Computed values

ZrRhAu in I4mm by HSE03 → electronic DOS in a window of about ±0.4 eV centered on the Fermi energy 0.452 states/eV per atom
lanthanum antimonide (LaSb), (110) surface slab, ~15 Å thick, outermost La replaced by Y by DFT (r2SCAN) → electronic DOS in a window of about ±0.2 eV centered on the Fermi energy 0.394 states/eV per atom
Ba3Fe2SnO9 in P4/mmm, neutral Ba vacancy (site 2 of 2), 30-atom cell by hybrid DFT (HSE06) → electronic DOS in a window of about ±0.4 eV centered on the Fermi energy 0.173 states/eV per atom, spin polarisation near the Fermi level 1.59 %, total spin magnetic moment of the cell 16.02 μ_B, maximum site-projected spin moment 3.568 μ_B
MnRu7Si4 in Cm, close dopant pair by PET-OMat-S (machine-learned potential) → pairwise interaction energy ΔE_int (positive = repulsive) -0.144 eV
Cu4Al3 in R3m, Zn substituting for Al (site 3 of 3), 4.76% Zn by optB88-vdW → electronic DOS in a window of about ±0.4 eV centered on the Fermi energy 0.292 states/eV per atom
YCu4Zn2 in I4/mmm by r2SCAN+SOC → electronic DOS in a window of about ±0.2 eV centered on the Fermi energy 0.452 states/eV per atom
LaIrAuGa2 in P4/nmm by OFR2 (remark: doubtful: it includes the strain energy of another functional's geometry) → formation energy from the elements -0.74 eV per atom
Mg2HgS3 in Fdd2, Ga replacing Hg (Ga_Hg), 1-in-4 replacement by DFT (r2SCAN) → cell parameter a 8.062 Å, length of lattice vector b 24.32 Å, unit-cell parameter c 11.53 Å, mean distance between the dopant and its 4 nearest neighbours 2.323 Å, volume change per atom -0.589 %
SrAu2P(100) surface in I-4m2, 8.7 Å thick layer by DFT (r2SCAN) → electron affinity 3.54 eV
HfGe3O8 in P2/m, Ag substituting for Ge (site 2 of 2), 1 in 12 by B1WC → calculated largest energy gap near the Fermi level 1.568 eV, calculated HOMO-LUMO energy gap ΔE_HL 1.568 eV, total spin magnetic moment of the cell 1 μ_B, maximum site-projected spin moment 0.329 μ_B
CeNiB4 in I4/mmm, neutral missing B atom (v_B) (4-fold site), supercell size: 24 atoms, reference: pure elements by SevenNet-0 (machine-learned potential) → formation energy E_f 1.74 eV
Ti6CoS2 in P-62m by DFT (r2SCAN) → formation energy from the elements -0.87 eV per atom
iron monostannide (FeSn), (10-11) surface slab, ≈8-Å-thick layer by DFT (r2SCAN) → calculated band-gap energy 0.00 eV
Cs4RuO4 in I4/m by DFT (PBEsol) (remark: not the ground state) → calculated HOMO-LUMO energy gap ΔE_HL 0.311 eV
Mg5In6Al in Immm, neutral Al antisite on the Mg site (Al_Mg) (site 3 of 3), calculated in a cell of 36 atoms by DFT (r2SCAN) → mean outward relaxation of the nearest neighbours around the defect -0.026 Å, maximum host-atom displacement 0.064 Å
BaCoTe2O8 in C2/m, (100) surface, 4.2 Å film by PBEsol+DMFT → maximum long-time d-shell magnetic moment in the paramagnetic phase 0.688 μ_B, largest instantaneous d-shell magnetic moment 1.597 μ_B